[r2SCAN meta-GGA] amorphous Y–Si–Al–O–N (14.5 at.% Y, 14.1 at.% Si, 11.7 at.% Al, 44.9 at.% O and 15 at.% N) (remark: a learned potential made the glass): formation energy E_f = -2.789 eV atom⁻¹
[r2SCAN+D3] amorphous As27Ge18Te39.6Se15.4 (remark: a learned potential made the glass): formation energy E_f = 0.0355 eV atom⁻¹
[r2SCAN meta-GGA] amorphous Si–B–Mg–O–N (20.2 at.% Si, 10.7 at.% B, 8.7 at.% Mg, 51.4 at.% O and 9.1 at.% N) (remark: a learned potential made the glass): static dielectric constant = 5.65
[r2SCAN+D3] amorphous As40Ge20Se40 (remark: a learned potential made the glass): formation energy E_f = -0.0357 eV atom⁻¹
[r2SCAN+rVV10] amorphous AgGeS (atomic ratio Ag:Ge:S = 15:19:66) (remark: a learned potential made the glass): density = 3.615 g/cm3, elastic modulus = 25.5 GPa, CN_avg = 3.04, mean bond distance = 2.351 Å, ΔEf = -0.147 eV atom⁻¹
[r2SCAN+rVV10] amorphous Hf71Nb29 oxide (remark: a learned potential made the glass): density = 8.044 g/cm3, elastic modulus = 139 GPa, cation coordination number (mean) = 6.45, mean bond distance = 2.082 Å, ΔEf = -3.46 eV atom⁻¹
[r2SCAN meta-GGA] amorphous AsSbSe2 (remark: a learned potential made the glass): static dielectric constant = 20.6
[HSE06 hybrid DFT] amorphous SiSeS (atomic ratio Si:Se:S = 18:53.3:28.7) (remark: a learned potential made the glass): calculated band gap (tail states excluded) = 2.68 eV
[r2SCAN meta-GGA] amorphous Ta–Si–La–O–N (16 at.% Ta, 12.4 at.% Si, 7.1 at.% La, 42.6 at.% O and 21.9 at.% N) (remark: a learned potential made the glass): formation energy E_f = -2.404 eV atom⁻¹
[r2SCAN meta-GGA] amorphous Si–B–Ge–O (22.1 at.% Si, 6.9 at.% B, 5.5 at.% Ge and 65.5 at.% O) (remark: a learned potential made the glass): static dielectric constant = 3.94
[r2SCAN with HSE06's shift] amorphous Si–Al–B–O (18.8 at.% Si, 11.2 at.% Al, 6.2 at.% B and 63.8 at.% O) (remark: a learned potential made the glass): calculated Tauc band gap = 6.73 eV, refractive index (633 nm) = 1.507
[r2SCAN+rVV10] amorphous Sb45Ge16S39 (remark: a learned potential made the glass): density = 4.665 g/cm3, elastic modulus = 28.5 GPa, CN_avg = 2.84, mean bond distance = 2.579 Å, ΔEf = -0.0781 eV atom⁻¹
[r2SCAN meta-GGA] amorphous Sb45Se55 (remark: a learned potential made the glass): static dielectric constant = 25.5
[r2SCAN+rVV10] amorphous GeTeS (atomic ratio Ge:Te:S = 28:32:40) (remark: a learned potential made the glass): density = 3.968 g/cm3, elastic modulus = 18.3 GPa, CN_avg = 2.57, mean bond distance = 2.406 Å, ΔEf = -0.140 eV atom⁻¹
[r2SCAN meta-GGA] amorphous Al61La27Nb12 oxide (remark: a learned potential made the glass): static dielectric constant = 15.3
[HSE06 hybrid DFT] amorphous GeSbS (atomic ratio Ge:Sb:S = 29:15:56) (remark: a learned potential made the glass): calculated band gap (tail states excluded) = 2.39 eV